| crystal | space group | method | permittivity at 633 nm (ε1) | permittivity at 633 nm (ε2) |
|---|---|---|---|---|
| LaCuAl6 | P4/mmm | r2SCAN | 3.1 | 27 |